Simulation summary

| compound | space group | system | theory | remark | formation energy with the Fermi level at midgap [eV] |
|---|---|---|---|---|---|
| BaRh2Ge4S6 | Pbca | N on S's site, site 8c at 0.01 0.11 0.96, in the growth that favours it most | r2SCAN with HSE06 band edges | further charges may be stable | 1.81 |